First-principles data

Formula; Space group; Case; Functional; Remark; Result
AlB3N4; Pmm2; under 1.5 GPa; GFN1-xTB (tight binding); doubtful: it relaxed to a cell whose proportions differ from the given one's by over 8%; directionally averaged hole effective mass (harmonic mean) 1.341 m_0
PbSiPSb; R3m; -; rev-vdW-DF2; -; enthalpy of formation 0.13 eV/atom
RuCo2Pt3Ni2; P4mm; -; MACE-MPA-0 (machine-learned potential); -; bulk modulus B0 228 GPa
ordered Ba0.5Sr0.5RuO3; Imm2; (001) biaxial strain, ε∥ = +1%, ε⊥ = 0; SevenNet-0 (machine-learned potential); -; "strain energy 2.517 meV per atom; direction-averaged in-plane stress σip (positive for tension) 3.024 GPa"
SiWSe5; I4mm; -; PBEsol; -; DOS within ~0.2 eV of EF 0.399 states/eV per atom
HfAgGe; P-62m; under 2 GPa; MACE-MPA-0 (machine-learned potential); -; V/N 17.8 Å³ per atom
BaAg2Ga; R-3m; -; PBE; -; V/N 27.4 Å³ per atom
1T-SnSSe; -; -; rev-vdW-DF2; -; "elastic stiffness c33 28.50 GPa; elastic stiffness c44 9.74 GPa"